{"compound": "tetragonal ZrGeO4", "space_group": "I-4m2, tetragonal", "system": "(100) surface plane, 5.8-Å-thick slab", "method": "HSE06@PBE", "electron affinity [eV]": 3.5}
{"compound": "HfO2", "space_group": "Pca21", "system": "(100) surface, 5.2 Å film", "method": "HSE06@PBE", "remark": "doubtful: a label or description may not fit the structure that was computed", "electron affinity [eV]": 2.7, "experimental value": "HfO2 (phase not stated): electron affinity = 2.5 eV"}
{"compound": "Pt3SSe5", "space_group": "R3", "system": "sheet, 2 layers", "method": "PBE+D3(BJ)", "remark": "doubtful", "electron affinity [eV]": 4.7}
{"compound": "GeTe", "system": "isolated sheet", "method": "DFT-PBE", "electron affinity [eV]": 3.4}